Simulation summary

Task: estimate the DFT (PBEsol) result for isolated Ru(ads) at step B (triangular microfacet) of Pd(111) (remark: the adatom is metastable, as it's lower once it enters or rearranges the surface).
Answer: distance to the nearest Pd atom (at the step's foot) 2.50 Å, Bader charge (at the step's foot) 0.34 e and magnitude of its Hirshfeld spin moment (at the step's foot) 2.33 μB

Task: estimate the r²SCAN+rVV10 result for a single Co adatom on two layers of pseudomorphic Pd on Mo(110) (remark: probably depends on the cell's size; the added element's arrangement is assumed).
Answer: distance to the nearest Pd atom (at its lowest site) 2.40 Å, height above the clean surface's outermost atom (at its lowest site) 1.46 Å, Bader charge (at its lowest site) 0.53 e and magnitude of its Hirshfeld spin moment (at its lowest site) 2.46 μB